{"compound": "4H-SiC", "space_group": "P63mc", "system": "F on C's site next to vanadium (V, which isn't a vacancy) on Si's site, 4H polytype, charge -1, spin 3/2, on the hexagonal site of Si and the quasi-cubic site of C, about Cs symmetry, nucleus: Si with 3 C at 1.86 to 1.93 Å, 2.77 Å from the atom with the most spin, mean of 2 alike", "method": "PBEsol on HSE06 geometries", "remark": "the isotropic part lacks core polarization", "isotropic part of the ²⁹Si hyperfine tensor [MHz]": -33.5, "anisotropic HF interaction constant b for ²⁹Si (defined by A∥ = a + 2b) [MHz]": -5.52}
{"compound": "Si (silicon)", "system": "complex formed by substitutional Sn and an interstitial Co atom, charge +1, spin 1, about C2v symmetry, nucleus: Si with 4 Si at 2.35 to 2.36 Å, 4.53 Å from the atom with the most spin, mean of 4 alike", "method": "DD-PBE0 on HSE06 geometries", "remark": "the isotropic part lacks core polarization", "isotropic part of the ²⁹Si hyperfine tensor [MHz]": -4.36, "anisotropic HF interaction constant b for ²⁹Si (defined by A∥ = a + 2b) [MHz]": -0.84}